Calculated properties

- amorphous phase of In-Ga-Zn-O with 4:1:1 cation stoichiometry, Ga atom (bonded to 5 O at 1.88 to 2.03 Å), melt-quench model no. 4, without defects: r2SCAN meta-GGA (remark: such values missed their lab check; a learned potential made the glass; the sign means little, as η is near 1) C_Q(⁷¹Ga) -18.5 MHz, asymmetry parameter of the nuclear quadrupole interaction 0.91
- hexagonal WSe2 (2H, P63/mmc) with 6.25% As occupancy of the Se site (2.0×10²¹ As atoms/cm³), layered bulk crystal, periodic neutral dopants, pristine r2SCAN+rVV10 cell, no SOC: TASK on r2SCAN+rVV10 geometries (remark: not checked against measurements) depth of EF below the valence-band edge for rigid undoped-host bands with the same hole count 0.460 eV, DOS(EF) of the pristine host under equivalent rigid-band hole doping 1.1e+22 per eV per cm³
- Si(111), with one CH3 on each top Si atom, recoil ejection of CH3 from the surface, kick along the outward normal to the group CH3 as a whole, which has 1 C-Si bond to the surface and whose C lies 0.40 Å below the highest atom, 1.15 nm² cell at 0 K: HSE06 on r2SCAN geometries (remark: the same calculation in r2SCAN missed its lab check on differences between elements' cohesive energies) unrelaxed removal energy of neutral CH3 (all atoms fixed) 3.53 eV
- cubic carbon [Fd-3m], shear displacement of 1/6[11-2] across the (111) slip plane, glide set, n = 2×10²⁰ cm⁻³: HSE06 on r2SCAN geometries (remark: not checked against measurements) γus (normal relaxation only) 6066 mJ/m², GSFE at full slip (normal relaxation only) 323 mJ/m²
- (-111)-oriented monoclinic HfO2 after surface hydroxylation (2.3 × 10¹⁴ terminal and 2.3 × 10¹⁴ bridging OH groups/cm²), Hf atom (in C6H17HfN2O; bonded to 2 N and O, and to 2 O of the surface) of the adsorbed product of the step O-Hf(NEtMe)3* + H2O → O-Hf(NEtMe)2(OH)* + HNEtMe (earlier: Hf(NEtMe)4 binds at O-H and loses NEtMe as HNEtMe), surface coverage 0.76 nm⁻²: HSE06 ΔSCF on r2SCAN+rVV10 geometries (remark: its lab check passed, but had no case like this; the product may have lower forms; less sure for a transition metal in a compound) Hf 4f7/2 relative binding energy (substrate line set to zero) -0.51 eV
- adsorbed SiHBr2 on Si-terminated Mo3Si(110): optB88-vdW//rev-vdW-DF2 (remark: the same calculation in rev-vdW-DF2 missed its lab check) ΔE_form with HBr, SiH4 and H2 gases as the energy reference -3.05 eV
- Sb-doped stepped Mo(321) (one substitutional dopant in the top plane): rev-vdW-DF2 (remark: this method missed its lab check on pure metals) substitution energy of Sb for Mo (Sb referenced to gas-phase SbH3 minus 3/2 H2, Mo to solid Mo) -3.90 eV, seg. energy (ref. like site at depth 4.0 Å, negative favors this site) -3.32 eV
- Y-doped zinc-blende Al0.75Sc0.25N (4.17% of cations replaced), σ = 0, single SQS configuration, Al34Sc12Y2N48: HSE06 on r2SCAN+rVV10 geometries (remark: not checked against measurements) valence band edge relative to the wurtzite VBM, with levels aligned at the anions -0.03 eV, conduction-band offset relative to the wurtzite phase, aligned at the anions -0.78 eV